{"compound": "low quartz SiO2(10-10) with 7.6 vicinal silanols per square nanometre", "system": "etch step (*O)SiF3 + HF(g) + H2O(g) → *OH + H2O(g) + SiF4(g) (HF breaking the last Si-O back bond, with H2O as the proton's relay; once the site has reacted with 2 HF), simulation box with 1.31 nm² in-plane area", "method": "rev-vdW-DF2//r²SCAN+rVV10", "remark": "r2SCAN+rVV10 missed its lab check on barriers; a higher saddle may lie on the way; a lower path may exist; the saddle covers only a later part of the step; the saddle covers only part of the step", "reverse barrier height measured from the adsorbed product state [eV]": 0.76}